Simulation summary

compound  symmetry  functional  bulk modulus B$_0$ [GPa]
Cu2In2SeS3  C2  r²SCAN+rVV10  74
Heusler ScNi2Sn  Fm-3m  r2SCAN  142